Calculated properties

According to PET-OMat-S (machine-learned potential), Fe2 Ge1 (P-62m) has a volume of 12.6 Å³ per atom.
According to rev-vdW-DF2, Rh substituting for Pt in orthorhombic PtSi (Pnma) (25% Rh) has a density of states within about 0.4 eV of the Fermi level of 0.236 states/eV per atom.
According to vdW-DF2, a neutral native Au interstitial in Au3 In1 Zr4 (P4/mmm) (32-atom supercell, referenced to the pure elements) (remark: doubtful: it includes the strain energy of another functional's geometry) has a formation energy of 4.19 eV.
At the GGA-PBEsol level, the (10-10) surface plane of Ga2 Ge1 Rh2 (P-3m1) (7.2 Å thin film) shows a surface energy of 1.60 J/m².